Crystal & Symmetry & Case & Theory & Remark & Result \\
\hline
Al$_6$As$_4$SbP & Cm & - & PBEsol+D3(BJ) & doubtful: it includes the strain energy of another functional's geometry & ΔE$_f$ -0.30 eV atom⁻¹ \\
In$_6$P$_5$Sb & Pm & mercury replacing indium (site 6 of 6), site fraction 1/12 & PET-MAD-S 1.6 (machine-learned potential) & - & substitution energy E$_{sub}$ 1.20 eV \\